Simulation summary

Q: What does r2SCAN give for cubic Cs₄NaU₃O₁₂ [Im3̄m]?
A: The field gradient Vzz (Cs) is 3.92 ×10²¹ V/m², the field gradient's asymmetry (Cs) is 0.00, the quadrupole coupling size (Cs) is 0.325 MHz, the highest NQR line (Cs) is 0.070 MHz and the field gradient Vzz (Na) is 0.00 ×10²¹ V/m².

Q: What does HSE06 give for trigonal CsLuNb₆Cl₁₈ [P3̄1c]?
A: The calculated least direct gap is 1.46 eV and the calculated band gap with spin-orbit coupling is 1.45 eV.

Task: estimate the r2SCAN result for orthorhombic Ba₂Zn₂In [Immm].
Answer: absorption of a small sphere in water (400 to 700 nm) 22 μm²/μm³ and absorption of a small sphere in water (700 to 1350 nm) 5.3 μm²/μm³

Q: What does r2SCAN give for monoclinic La₃Pt₄In₇ [C2/m]?
A: The volume is 23.2 Å³/atom.

Q: What does r2SCAN give for HfTiRuIr [F-43m]?
A: The magnetic moment is 0.12 μB/atom.

Task: estimate the r2SCAN result for orthorhombic Sc₃Mg₂Zr₃ [Immm].
Answer: elastic constant (C44) 56.8 GPa, elastic constant (C55) 52.1 GPa and elastic constant (C66) 43.7 GPa

Task: estimate the r2SCAN result for tetragonal Fe₂CoZnN [P4/mmm].
Answer: interband ε2 (0.5 eV) 32, interband ε2 (0.75 eV) 40, interband ε2 (1 eV) 29, interband ε2 (1.25 eV) 24, interband ε2 (1.5 eV) 16 and interband ε2 (2 eV) 17

Task: estimate the r2SCAN result for Ti2PdPtCu2Al2 [P-4m2].
Answer: unscreened plasma energy of free electrons 2.68 eV, least unscreened plasma energy over polarisations 2.63 eV, lowest plasmon 15.69 eV, sunlight absorbed by an opaque piece 48 %, daylight through a 10 nm film 31 % and width of hyperbolic range 0.00 eV